First-principles data

At the PBEsol on HSE06 geometries level, C on B's site next to a vacancy of N in BN [F-43m] (charge +1, spin 1/2, about C3v symmetry, nucleus: B with 4 N at 1.56 Å, 3.7 Å from the atom with the most spin, mean of 3 alike) shows an isotropic ¹¹B hyperfine coupling constant of 3.37 MHz, a b(¹¹B) (A∥ = a + 2b) of 0.61 MHz, a C_Q(¹¹B) of 0.11 MHz and an atomic spin population (Voronoi partitioning) of 0.002 electrons.
According to rev-vdW-DF2, CH2CH_ads → CH2_ads + CH_ads on ScSi(010) (Sc/Si-term., c < a < b) (remark: not checked against measurements) has a reaction energy with each species adsorbed separately of 0.54 eV.
According to ωB97M-V//r2SCAN+rVV10, aniline adsorbed on AlN(10-10), with one NH2 on each top Al and one H on each top N (coverage 1.08 per nm², intact) (remark: not checked against measurements) has a binding energy to the surface (negative if bound) of -0.65 eV.
At the RPBE on rescaled rev-vdW-DF2 geometries level, interstitial B in the subsurface region of the Si/Ti-terminated C54 TiSi2(131) surface (axes a < b < c, 1.4 B atoms/nm², most stable site up to 2.15 Å deep) (remark: the same calculation in rev-vdW-DF2 missed its lab check on pure metals) shows an E_abs(B) vs. BH3(g) − 3/2 H2(g) (exothermic if < 0) of -0.88 eV and an energy relative to adsorbed B of -0.32 eV.
At the LDA level, B1-phase GaN with Ca occupying 8.33% and Sn occupying 8.33% of cation sites (stress-free, one quasi-random Ga40Ca4Sn4N48 cell) (remark: the same calculation in r2SCAN+rVV10 missed its lab check) shows an energy relative to the wurtzite phase of 636.0 meV per formula unit.
At the r2SCAN level, an In atom (bonded to 6 O; 2.86 Å from the defect) at an O vacancy with one H 2.0 Å away (charge -1; as H on metal; the missing O was bonded to 3 In and 1 Zn; the metals nearest to the vacant site are Zn at 1.5 Å, In at 2.0 Å, In at 2.3 Å, In at 2.8 Å and In at 3.0 Å) in amorphous indium zinc oxide with an atomic In:Zn ratio of 1:1 (remark: not checked against measurements; a learned potential made the glass; it may ionize in a larger cell; metals trap two of the electrons, and in HSE06 such forms are almost never as stable as charge +1; without the cell's charged background, about 0.2 eV higher per unit of positive charge; with the core hole its sign may differ) shows a ΔE_B(In 1s, initial state) with respect to the pristine-film In average of -0.24 eV and a ΔE_B(In 1s, initial state) with respect to the same site in the defect-free cell of 0.01 eV.
According to r2SCAN+rVV10, a (110) superlattice of perovskite SrZrO3 and BaZrO3 (1 and 1 cation planes in turn, stress-free, space group P42/nmc, pseudocubic axes a ≤ b) (remark: this method missed its lab check; functionals disagree on whether it's polar) has a frequency of the soft mode polarized along a of 137 1/cm, a soft-mode frequency ω_s in the b direction of 137 1/cm, a frequency of the soft mode polarized along c of 29 1/cm, a relative contribution of the soft mode to the lattice dielectric constant along a of 0.21, a soft-mode fraction of the ionic dielectric tensor component ε_ion,bb of 0.21 and a soft-mode fraction of the ionic dielectric constant along c of 0.75.
At the HSE06 ΔSCF on r2SCAN+rVV10 geometries level, a surface O atom (bonded to H and 3 La; donating an H bond to O; 0.8 Å below the adsorbate-free surface's top heavy atom) beside reacted HCOOH (split into CHO2 (on La) and H (on O)) on hydroxylated hexagonal La2O3(0001), with 10.0 OH per nm² (coverage 0.83 per nm²) (remark: its lab check passed, but had no case like this; one of several forms of this termination; the surface is metastable, as it has a lower form; the substrate's O line converged slowly; other products may be lower; a little less sure, as it converged slowly) shows an O 1s core-level shift with respect to the substrate line of 1.80 eV.